First-principles data

According to rev-vdW-DF2, solid Zr(C16H29Si)(C7H7) (C16H29Si has SMILES Cc1c(C(C)C)c(C(C)C)c(C)[c-]1[Si](C)(C)C, C7H7 has SMILES C1=CC=C[CH-]C=C1) (molecular crystal, space group Cmce, 4 formula units per primitive cell) (remark: this method missed its lab check on differences between like compounds; this functional's sublimation energies depend on the pseudopotentials) has a ΔE_sub (static, no vibrations) of 141.6 kJ/mol, a ΔH_subl at 298 K (est., static energy less 2RT) of 136.6 kJ/mol, a static sublimation energy without molecular relaxation of 145.4 kJ/mol and a negative of the intramolecular strain energy in the crystal of -3.8 kJ/mol. According to rev-vdW-DF2, solid Os(C14H15)(C5Me5) (C14H15 has SMILES Cc1c2c(c(C)[c-]3cccc13)CCC2) (molecular solid, P1̄, 2 f.u. per primitive cell, assumed isostructural with the ruthenium analogue) (remark: this method missed its lab check on differences between like compounds; this functional's sublimation energies depend on the pseudopotentials) has a ΔE_sub (static, no vibrations) of 137.9 kJ/mol, an enthalpy change on sublimation at 298 K of 133.6 kJ/mol, a static sublimation energy without molecular relaxation of 140.9 kJ/mol and a negative of the intramolecular strain energy in the crystal of -3.0 kJ/mol. At the rev-vdW-DF2 level, solid Pd(C8H12NO4)2 (C8H12NO4 has SMILES CCC(=N)C(C(=O)OC)=C([O-])OC) (molecular crystal in the P21/c structure, primitive cell of 4 formula units) (remark: this method missed its lab check on differences between like compounds; this functional's sublimation energies depend on the pseudopotentials) shows a ΔE_sub (static, no vibrations) of 201.2 kJ/mol, a ΔH_subl at 298 K (est., static energy less 2RT) of 196.2 kJ/mol, a static sublimation energy without molecular relaxation of 217.1 kJ/mol and a negative of the intramolecular strain energy in the crystal of -15.9 kJ/mol. According to rev-vdW-DF2, solid C16H36N2O2Sb2 (SMILES CC(C)(C)[O][Sb]12=[Sb]([O]C(C)(C)C)([N]1C(C)(C)C)[N]2C(C)(C)C) (molecular crystal in the P21/c structure, primitive cell of 2 formula units) (remark: this method missed its lab check on differences between like compounds; this functional's sublimation energies depend on the pseudopotentials) has a ΔE_sub (static, no vibrations) of 130.9 kJ/mol, an enthalpy change on sublimation at 298 K of 128.0 kJ/mol, a static sublimation energy without molecular relaxation of 135.1 kJ/mol and a negative of the intramolecular strain energy in the crystal of -4.1 kJ/mol.